Simulation summary

r2SCAN meta-GGA predicts that Ba3SiO5 (space group I4/mcm, no. 140) has a ΔEf of -3.16 eV/atom.